DFT results

We ran HSE06 on BaTa(PO4)2 (space group C2/m) and found that its calculated bandgap is 2.11 eV.
We ran r2SCAN on La3Rh (space group Cmcm) and found that its shear modulus of elasticity is 14.5 GPa, its Young's modulus (Y) is 37.1 GPa, its negative ratio of transverse to axial strain is 0.28, its theoretical density is 6.80 g/cm3, its bulk modulus under hydrostatic loading is 26.8 GPa and its A_U is 0.32.